Computed values

Calculations on the BaMoO4(101) (I41/a)/LuTaO4(010) (P2/c) interface with r²SCAN+rVV10 yield a work of separation of 0.64 J/m2, a shortest distance across the interface of 2.21 Å and an interface dipole potential step ΔV of -2.51 eV.
With r²SCAN+rVV10, we obtain for the CaZrO3(100) (Pnma)/FeCo(110) (Pm-3m) interface (remark: this method missed its lab check) a high-frequency relative permittivity ε∞ of the film normal to the interface of 4.32.
Calculations on Fm-3m CdO(100) on P4/nmm SnO(001) with r²SCAN+rVV10 with HSE06 band edges yield a valence band offset ΔEv (positive if lower in SnO) of -0.93 eV and a conduction band offset ΔEc (positive if lower in SnO) of -0.29 eV.
With DFT (r2SCAN), we obtain for crystalline ReTa on amorphous ZrO2 with 4.5 O/nm² between them (remark: a learned potential made the glass; this method failed its lab check) a metal gate effective work function of 4.095 eV.
With r²SCAN+rVV10, we obtain for Fm-3m ZrO2(111), distorted by relaxation, on I41/amd Mo2N(001) (remark: this method missed its lab check) a high-frequency relative permittivity ε∞ of the film normal to the interface of 5.25.
Calculations on largely disordered LuNi on top of Al2O3 with DFT (r2SCAN) (remark: a learned potential made the glass) yield a work function Φ of the detached electrode of 3.029 eV and an unrelaxed work of adhesion of 4.491 J/m2.
With r²SCAN+rVV10, we obtain for R-3c Ti2O3(11-20) on R-3m KLuS2(10-11) (remark: this method failed a lab check: work of separation) a work of separation of 0.88 J/m2.
With r²SCAN with HSE06 band edges, we obtain for OsB2 deposited on β-Ga2O3(100) (remark: this method failed its lab check) a Schottky barrier to the conduction band of 0.27 eV and a Schottky barrier to the valence band of 3.92 eV.
Calculations on Fd-3m Si(111) on P-3m1 HfSe2(0001) with r²SCAN+rVV10 yield a shortest distance across the interface of 2.42 Å.
Calculations on the Ru7B3(10-10) (P63mc)/TbMg(100) (Pm-3m) interface with r²SCAN+rVV10 yield a work of separation of 4.34 J/m2, a shortest distance across the interface of 2.50 Å and a contact potential difference of 1.91 eV.
With a dielectric-dependent hybrid + SOC, we obtain for the Sr0.5Pb0.5Zr0.25Ti0.75O3/CaZrxSn1−xO3 (x = 0.25) interface, pseudomorphic on Sr0.5Pb0.5Zr0.25Ti0.75O3(001) a valence band offset ΔEv (positive if lower in CaZr0.25Sn0.75O3) of 1.813 eV, a computed bandgap of Sr0.5Pb0.5Zr0.25Ti0.75O3 of 2.643 eV and a computed bandgap of CaZr0.25Sn0.75O3 of 5.751 eV.
Calculations on Lu3Si5 deposited on Si(001), with segregated Be with r²SCAN with HSE06 band edges (remark: this method failed its lab check) yield a Schottky barrier to the conduction band of 0.03 eV and a Schottky barrier to the valence band of 1.09 eV.
Calculations on the 3C-SiC–Ga2O3 interface with dielectric-dependent PBE0 (remark: a learned potential made the glass; this method failed its lab check) yield a computed insulator bandgap Eg of 4.686 eV.
Calculations on NiSi on AlN(000-1) with r²SCAN with HSE06 band edges (remark: this method failed its lab check) yield a Schottky barrier to the conduction band of 2.29 eV and a Schottky barrier to the valence band of 3.32 eV.
Calculations on Pt3In on CdS(000-1) with DFT (r2SCAN) yield an interfacial energy of 0.77 J/m2.
With r²SCAN+rVV10, we obtain for I4/mcm Ta2B(001) on P4/nmm AgLaOS(001) a shortest distance across the interface of 2.74 Å and an interface dipole potential step ΔV of 1.73 eV.